Computed values

formula & case & theory & remark & result \\
\hline
pristine hexagonal La$_{2}$O$_{3}$(0001) & Mo atom (in F5Mo; bonded to 5 F, and to O of the surface) of reacted MoF6 (split into F5MoO (with O from the slab, on La) and F (on La)), adsorbate coverage of 0.83 per nm² & PBEsol ΔSCF on r²SCAN+rVV10 geometries & not checked against measurements; other products may be lower; a little less sure, as it converged slowly; less sure for a transition metal in a compound & core-level Mo 3d5/2 binding-energy shift (relative to Mo bonded to 6 F in gaseous MoF6) -5.40 eV \\
bare NiSi(010), in the setting Pnma, whose b is the shortest axis & N atom (bonded to 2 C and Hf; one of 2 alike) of intact adsorbed Hf(NMe2)4, coverage 0.44 per nm² & PBEsol ΔSCF on r²SCAN+rVV10 geometries & its lab check passed, but had no case like this; the thin slab distorts; the surface is metastable, as it has a lower form; partly dissociated, with a bond stretched by over 18% & core-level N 1s binding energy (from the Fermi level, calibrated to one measured line) 398.21 eV \\
the transition state in the aqueous cleavage of the Si-F bond of Si(SiH3)3-F (a cluster model of silicon after a halogen's etch) by acid hydrolysis with H3O⁺ & 6 further explicit waters, etchant at 1 mol/L, direct path with no adduct; at this point: Si-O forms, Si-F breaks and 2 H transfers & B3LYP-D4/C-PCM & - & Si-F distance (bond to the leaving group) 2.007 Å; magnitude of the imaginary frequency 424 cm-1; Si-O distance (forming bond) 1.857 Å; angle between the forming bond and the bond to the leaving group 177 degrees \\
perovskite-phase SrTiO$_{3}$ with Nd occupying 2 of the Sr sites and Al occupying 2 of the Ti sites in 8 formula units & Cm (No. 8), single SQS cell at zero stress, a ≤ b ≤ c in the pseudocubic setting & PBEsol on r²SCAN+rVV10 geometries & this method missed its lab check & optical permittivity along a 5.77; optical permittivity along b 5.73; optical permittivity along c 5.73 \\
2×2 adatom structure of clean Ge(111) & reaction SnH4(g) → SnH3* + H* (dissociative adsorption; SnH3 goes to the Ge rest atom and H to the Ge adatom) at an adatom and the nearest rest atom (bare Ge and bare Ge), A = 1.66 nm² per surface cell & HSE06-D3(BJ)//r²SCAN+rVV10 & r2SCAN+rVV10 missed its lab check on barriers; a barrierless path may exist; a lower path may exist & activation barrier (from the adsorbed state) 0.49 eV; transition-state energy (relative to the separated reactants) 0.03 eV; reverse barrier 1.55 eV; overall barrier (largest rise from any state to a later one) 0.49 eV \\
bare Ta(110) & surface Ta atom (bonded to 10 Ta, and to 2 Cl of the adsorbate; 0.1 Å above the adsorbate-free surface's top heavy atom) beside the adsorbed product of the step HfCl4 → HfCl3* + Cl*, coverage 0.81 per nm² & r²SCAN+rVV10 & the product may have lower forms & shortest bond length Ta-Ta 2.83 Å; longest bond length Ta-Ta 3.36 Å; shortest bond length Ta-Cl (to the adsorbate) 2.65 Å; longest bond length Ta-Cl (to the adsorbate) 2.66 Å \\
reaction CO* → C* + O* on Al-terminated D023-ZrAl3(110) & - & r²SCAN+rVV10//rev-vdW-DF2 & not checked against measurements & reaction energy (each species adsorbed separately) -1.75 eV \\
2H-AlN & $\mathrm{Y_{Al}}$-$\mathrm{V_{N}}$ complex, charge +2, spin 1/2, about Cs symmetry, nucleus: Al with 4 N at 1.82 to 2.22 Å, 3.82 Å from the atom with the most spin & PBEsol on HSE06 geometries & - & quadrupole coupling eQVzz/h of ²⁷Al 22.2 MHz; net spin on the atom (in its Voronoi cell) 0.052 electrons \\